Simulation summary

r²SCAN's harmonic phonons, and in part a learned potential's expansion of a structure that it relaxed and DFT didn't gives MgAs$_2$ [I4$_1$22] a zero-point renormalisation (ZPR) of the bandgap using r2SCAN phonons of -62 meV, a ΔE$_g$(300 K) vs. the clamped-nuclei gap (r²SCAN phonons) of -139 meV and a temperature derivative of the energy gap at T ≈ 300 K, with r²SCAN phonons of -0.375 meV/K.
r²SCAN's harmonic phonons, and in part a learned potential's expansion of a structure that it relaxed and DFT didn't gives CaSnO3 [Cmcm] a zero-point renormalisation (ZPR) of the bandgap using r2SCAN phonons of -567 meV, a ΔE$_g$(300 K) vs. the clamped-nuclei gap (r²SCAN phonons) of -724 meV and a temperature derivative of the energy gap at T ≈ 300 K, with r²SCAN phonons of -1.000 meV/K.
r²SCAN's harmonic phonons, and in part a learned potential's expansion of a structure that it relaxed and DFT didn't gives rhombohedral tetraaluminium tricarbide a zero-point renormalisation (ZPR) of the bandgap using r2SCAN phonons of -245 meV, a ΔE$_g$(300 K) vs. the clamped-nuclei gap (r²SCAN phonons) of -300 meV and a temperature derivative of the energy gap at T ≈ 300 K, with r²SCAN phonons of -0.359 meV/K.
r²SCAN's harmonic phonons, and in part a learned potential's expansion of a structure that it relaxed and DFT didn't gives AlMnSi [I4mm] a zero-point renormalisation (ZPR) of the bandgap using r2SCAN phonons of -93 meV, a ΔE$_g$(300 K) vs. the clamped-nuclei gap (r²SCAN phonons) of -125 meV and a temperature derivative of the energy gap at T ≈ 300 K, with r²SCAN phonons of -0.212 meV/K.